* LiAg5Cd4 (P-1), (02-1) facet: r²SCAN work function 4.3 eV
* TiIr3Al2 (P4/mmm), (116) facet: r²SCAN work function 4.4 eV
* PaZrCo (Fddd), (011) facet, spin-restricted: r²SCAN work function 3.2 eV
* Mn4FeAl5 (P4/mmm), (110) surface: r²SCAN work function 4.5 eV